Task: estimate the MACE-MPA-0 (machine-learned potential) result for CsK₂AsO₄ (I4̄2m, #121) (ε = +1% along [110], all other strain components zero).
Answer: total energy per atom referenced to zero strain 0.294 meV atom⁻¹ and uniaxial stress σ (positive in tension) 0.439 GPa